Simulation summary

compound & observed & theory & remark & result \\
\hline
Pnma Cr3C2(001) on P21/c Pd7Se2(001) & - & r2SCAN+rVV10 & - & work of separation 3.68 J/m²; shortest distance across 2.17 Å; contact potential -0.17 eV \\
tetragonal WO3(001) grown on monoclinic La2Si2O7(011) & - & r2SCAN+rVV10 & - & work of separation 0.44 J/m²; shortest distance across 2.50 Å; interface dipole 2.06 eV \\
cubic LiZn(110) grown on cubic CuI(110) & - & r2SCAN+rVV10 & this method failed a lab check: work of separation & work of separation 1.15 J/m² \\
HfO2(110) (polar orthorhombic hafnia structure)–Cu(111) interface & - & r2SCAN+rVV10 & this method failed a lab check: a work of adhesion's change between two substrates & work of separation 1.30 J/m²; work of adhesion (at most twice the metal's surface energy) 1.30 J/m²; contact angle 107 degrees \\
N-terminated Ta2N(0001) (ε-Fe2N type)–Re(0001) interface & - & r2SCAN+rVV10 & - & work of separation 3.30 J/m²; work of adhesion (at most twice the metal's surface energy) 3.30 J/m²; contact angle 88 degrees; spacing 1.44 Å \\
Pnnm PtGe2(010) on Fm-3m Au(100) & - & r2SCAN+rVV10 & - & work of separation 2.27 J/m²; shortest distance across 2.59 Å; contact potential -0.42 eV \\
tetragonal ZnP2(001) grown on ε-ZnO2H2(101) & - & r2SCAN+rVV10 & - & work of separation 0.78 J/m²; shortest distance across 1.96 Å; interface dipole 0.33 eV \\
orthorhombic WP2(010) grown on tetragonal CsN3(101) & - & r2SCAN+rVV10 & this method failed a lab check: work of separation & work of separation 0.67 J/m² \\
hexagonal YSi2(10-10) grown on orthorhombic LaRh(010) & - & r2SCAN+rVV10 & - & work of separation 2.20 J/m²; shortest distance across 2.42 Å; contact potential 1.66 eV \\
orthorhombic TiGe2(111) grown on orthorhombic Sc2Te3(001) & - & r2SCAN+rVV10 & this method failed a lab check: work of separation & work of separation 0.72 J/m² \\
Al2O3(01−12) (corundum structure)–Al(001) interface & Al on Al2O3: work of adhesion = 0.95 J/m² (liquid metal, sessile drop) & r2SCAN+rVV10 & this method failed a lab check: a work of adhesion's change between two substrates & work of separation 0.99 J/m²; work of adhesion (at most twice the metal's surface energy) 0.99 J/m²; contact angle 100 degrees \\
rhombohedral BaSnF6(01-12) grown on cubic CdS(110) & - & r2SCAN+rVV10 & - & work of separation 0.56 J/m²; shortest distance across 2.16 Å; interface dipole 0.33 eV \\
F-43m ScPdSb(110) on Imma Zn2SnO4(100) [spinel (110)] & - & r2SCAN+rVV10 & - & work of separation 2.12 J/m²; shortest distance across 1.96 Å; interface dipole -1.03 eV \\
fcc Cu(100) grown on orthorhombic RuAs2(101) & - & r2SCAN+rVV10 & this method failed a lab check: work of separation & work of separation 2.70 J/m² \\
orthorhombic ScGe2(010) grown on tetragonal AgAuF4(100) & - & r2SCAN+rVV10 & this method failed a lab check: work of separation & work of separation 4.54 J/m² \\
enargite-type Cu3PSe4(010) grown on rhombohedral YOF(0001) & - & r2SCAN+rVV10 & - & work of separation 0.35 J/m²; shortest distance across 3.05 Å; interface dipole -0.23 eV \\
Pm-3m RuAl(110) on F-43m AlSb(110) & - & r2SCAN+rVV10 & this method failed a lab check: work of separation & work of separation 2.51 J/m² \\
Pm-3n W(110) on P-4m2 AlInAs2(100) [zincblende (110)] & - & r2SCAN+rVV10 & this method failed a lab check: work of separation & work of separation 3.20 J/m² \\
orthorhombic AuSn4(001) grown on orthorhombic CoB(001) & - & r2SCAN+rVV10 & - & work of separation 2.55 J/m²; shortest distance across 2.19 Å; contact potential -0.99 eV \\
α-Co2Si(101) grown on cubic RuAl(111) & - & r2SCAN+rVV10 & - & work of separation 4.93 J/m²; shortest distance across 2.18 Å; contact potential 0.28 eV \\
fcc Cu(111) grown on monoclinic ZrO2(110) & - & r2SCAN+rVV10 & this method failed a lab check: work of separation & work of separation 1.09 J/m² \\
Pd(001) on ZnO(10−10) (wurtzite structure) & - & r2SCAN+rVV10 & this method failed a lab check: a work of adhesion's change between two substrates & work of separation 1.92 J/m²; work of adhesion (at most twice the metal's surface energy) 1.92 J/m²; contact angle 95 degrees \\
R-3m Bi2Se3(0001) on F-43m CdSe(111)A & - & r2SCAN+rVV10 & - & work of separation 0.32 J/m²; shortest distance across 2.43 Å; interface dipole 0.59 eV \\
trigonal Ta2C(0001) grown on fcc Cu(111) & - & r2SCAN+rVV10 & - & work of separation 4.50 J/m²; shortest distance across 2.50 Å; contact potential 0.13 eV \\
tetragonal RbAlF4(100) grown on wurtzite-kesterite Ag2ZnSiS4(010) & - & r2SCAN+rVV10 & - & work of separation 0.37 J/m²; shortest distance across 2.06 Å; interface dipole -1.65 eV \\
monoclinic Pb2O3(10-1) grown on cubic Na2Se(110) & - & r2SCAN+rVV10 & - & work of separation 0.74 J/m²; shortest distance across 1.86 Å; interface dipole 0.98 eV \\
zinc-blende BN(110) grown on cubic InSb(110) & - & r2SCAN+rVV10 & - & work of separation 0.36 J/m²; shortest distance across 2.49 Å; interface dipole 0.87 eV \\
cubic RuAl(111) grown on monoclinic NbTe2(20-1) & - & r2SCAN+rVV10 & - & work of separation 2.05 J/m²; shortest distance across 2.52 Å; contact potential -0.45 eV \\
F-43m InP(110) on R-3m BaTiF6(01-12) & - & r2SCAN+rVV10 & - & work of separation 0.37 J/m²; shortest distance across 2.27 Å; interface dipole 0.62 eV \\
rhombohedral RbYS2(10-11) grown on orthorhombic ScAlN2(010) [wurtzite (10-10)] & - & r2SCAN+rVV10 & - & work of separation 0.99 J/m²; shortest distance across 2.20 Å; interface dipole -0.27 eV \\
stannite-type Cu2CdGeTe4(110) grown on orthorhombic ScAlN2(110) [wurtzite (10-10)] & - & r2SCAN+rVV10 & - & work of separation 0.93 J/m²; shortest distance across 1.89 Å; interface dipole 1.16 eV \\
rutile-type RuO2(101) grown on tetragonal Mo5Si3(110) & - & r2SCAN+rVV10 & - & work of separation 3.43 J/m²; shortest distance across 1.84 Å; contact potential 0.74 eV \\